First-principles data

We ran r2SCAN meta-GGA on monoclinic TiNa$_2$In$_3$O$_6$ [C2/m] and found that its net magnetic moment μ is 0.08 μ_B/atom. When tetragonal SnIn$_4$Sc$_5$ [P4/mmm] is calculated with PET-OMAD-S (machine-learned potential), the lowest q = 0 optical phonon frequency ν$_{opt}$ (minus sign if imaginary) is 43.21 1/cm. We ran PBEsol+D3(BJ) on trigonal HgB$_2$C$_8$N$_8$ [P$\bar{3}$m1] (on the lattice of ZnB2C8N8) and found that its calculated energy band gap is 4.18 eV. We ran PET-OMat-S (machine-learned potential) on monoclinic Mo$_8$Nb$_2$Ta [C2/m] and found that its mean atomic volume is 16.4 A^3/atom. We ran r2SCAN meta-GGA on Ta3NbO6 [P-1] (-2.4% uniaxial strain along [100]) and found that its cell length a is 6.554 Å, its cell parameter along the b axis is 6.747 Å, its lattice constant c is 6.756 Å, its D$_{calc}$ is 8.988 g cm⁻³, its average nearest-neighbour interatomic distance is 2.016 Å and its shortest Nb nearest-neighbour distance is 2.103 Å. When monoclinic NbSe$_2$ (niobium diselenide) [C2/m] is calculated with r2SCAN+D3(BJ) (remark: doubtful: the cell's symmetry or starting geometry may have kept it from a lower structure), the average nearest-neighbor distance at the 3-coordinate Se site is 2.598 Å. We ran DFT (PBEsol) on 4H-germanium carbide (-4.5% uniaxial strain along [0001], other dimensions held) (remark: without LO-TO splitting) and found that its top zone-centre optical mode is 838 1/cm. We ran DFT (PBEsol) on LuKO2 [R-3m] (remark: doubtful: the cell is unstable against strain in DFT) and found that its elastic stiffness constant C$_{11}$ is 164.4 GPa, its elastic stiffness constant C$_{12}$ is 41.83 GPa, its elastic stiffness constant C$_{13}$ is 23.48 GPa, its elastic stiffness constant C$_{33}$ is 248.7 GPa and its elastic stiffness constant C$_{44}$ is -27.79 GPa. When trigonal NiMnS$_2$O$_8$ [P$\bar{3}$m1] is calculated with DFT (PBEsol) (remark: without LO-TO splitting), the top zone-centre optical mode is 1206 1/cm. We ran MACE-MPA-0 (machine-learned potential) on rhombohedral Ga$_6$BAs$_7$ [R3m] and found that its mean atomic volume is 22.3 A^3/atom. We ran MACE-MPA-0+D3(BJ) (machine-learned potential) on rhombohedral Sr$_4$Te$_3$ [R$\bar{3}$m] and found that its lowest q = 0 optical phonon frequency ν$_{opt}$ (minus sign if imaginary) is 38.40 1/cm. We ran TPSSh on trigonal Zn$_2$CdSeTe$_2$ [P3m1] (+1.5% uniaxial strain along [11-20]) and found that its calculated E$_g$^dir is 0.875 eV. We ran r2SCAN+rVV10 on cubic C$_{12}$O$_{12}$Ru$_4$S$_4$ [I$\bar{4}$3m] (remark: without LO-TO splitting) and found that its top zone-centre optical mode is 2153 1/cm. When tetragonal Ti$_3$Ba$_4$O$_{10}$ [I4/mmm] (on the lattice of Ba4Ge3O10) is calculated with r2SCAN meta-GGA, the average nearest-neighbour interatomic distance is 2.137 Å and the average nearest-neighbor distance at the 6-coordinate Ti site is 1.971 Å. We ran DFT (PBEsol) on trigonal BeCd$_5$Se$_4$Te$_2$ [P3m1] and found that its formation energy from the elements is -0.44 eV/atom. When monoclinic C$_2$H$_9$N$_4$O$_4$P [Cc] (at 1 GPa) is calculated with SCAN+rVV10, the calculated energy band gap is 5.51 eV. We ran DFT-LDA on Heusler TiCo2Sn [Fm-3m] and found that its net magnetic moment μ is 0.37 μ_B/atom. Measurements on it find a saturation moment per atom of 0.5 μB (low temperature compared to Tc, SQUID magnetometry). We ran r2SCAN meta-GGA on hexagonal Ag$_2$Ni$_7$ [P$\bar{6}$2m] (on the lattice of Ni7Cu2) (remark: doubtful) and found that its elastic stiffness constant C$_{44}$ is 26.15 GPa, its Voigt-Reuss-Hill Poisson ratio ν$_{VRH}$ is 0.430, its polycrystalline longitudinal sound velocity is 5.784 km/s, its polycrystalline shear wave velocity is 2.031 km/s and its θ$_D$^el is 310.6 K. When orthorhombic CoLi$_3$C$_4$ [Immm] is calculated with r2SCAN+rVV10, the mean atomic volume is 9.9 A^3/atom. We ran DFT-LDA on cubic ZnCu$_4$Zr [F$\bar{4}$3m] and found that its formation energy from the elements is -0.18 eV/atom. When orthorhombic ZrHf$_3$O$_8$ [Amm2] (+1% biaxial strain in the (001) plane) is calculated with GW (G0W0 from HSE06), the calculated E$_g$^dir is 6.481 eV. We ran mTASK on Bi4As2O3 [P-3m1] and found that its average electron effective mass is 0.14 m0. When triclinic C$_{10}$H$_{24}$Cu$_2$N$_4$O$_8$ [P$\bar{1}$] (at 4 GPa) is calculated with MVS (remark: not the ground state), the calculated E$_g$^dir is 0.369 eV. When orthorhombic In$_2$O$_2$ClBr [Pmm2] is calculated with r2SCAN+D3(BJ) (remark: doubtful), the hole effective mass m$_h$* harmonically averaged over directions is 0.913 m0. We ran evGW0@r2SCAN on SiO2 [P1] and found that its calculated energy band gap is 9.63 eV. Experiment gives SiO2 (amorphous) a band gap of 8.9 eV (approximate). We ran r2SCAN+D3(BJ) on monoclinic AlBN$_2$ [P2$_1$/m] and found that its cell length a is 4.271 Å, its cell parameter along the b axis is 2.455 Å, its lattice constant c is 8.507 Å, its D$_{calc}$ is 2.473 g cm⁻³, its average nearest-neighbour interatomic distance is 1.578 Å and its lattice angle β of the conventional cell is 97.81 °. When monoclinic AlRhCa$_2$O$_6$ [C2/m] is calculated with r2SCAN meta-GGA, the average nearest-neighbor distance at the 6-coordinate Rh site is 1.952 Å. We ran r2SCAN meta-GGA on cubic Mn$_4$MoTi [F$\bar{4}$3m] (+1.6% biaxial strain in the (001) plane) and found that its D$_{calc}$ is 8.134 g cm⁻³, its average nearest-neighbour interatomic distance is 2.448 Å, its shortest Mo nearest-neighbour distance is 2.726 Å, its distance from Mo to its farthest first-shell neighbor is 2.890 Å and its strain component in the direction normal to (001) is -2.216 %. When MgPtAu6 [I4/mmm] is calculated with r2SCAN meta-GGA, the mean atomic volume is 17.1 A^3/atom. We ran DFT-LDA on Pb2SeS3 [Pmc21] and found that its mean atomic volume is 23.1 A^3/atom. When FeHg2Al3Ga3 [P-62m] is calculated with DFT (PBEsol), the formation energy from the elements is -0.05 eV/atom. When monoclinic Pd$_3$CoFe$_2$ [P2/m] is calculated with r2SCAN+rVV10, the largest on-site spin moment is 3.282 μB.